Simulation summary

## AgScS2 (P-3m1), P on S's site
r2SCAN with HSE06 band edges results
unpaired electrons (charge +2): 3
unpaired electrons (charge +1): 2
unpaired electrons (charge 0): 1
unpaired electrons (charge -1): 0.00

## BiO(IO3) (Pca21), Pb on Bi's site
r2SCAN+rVV10 with HSE06 band edges results
remark: further charges may be stable
emission width at 300 K (electron capture at charge 0): 0.58 eV